Crystal; Symmetry; Method; Relative volume change upon reaction with lithium down to 0.05 V [%]
Ta2NbO8; P-1; r2SCAN; 67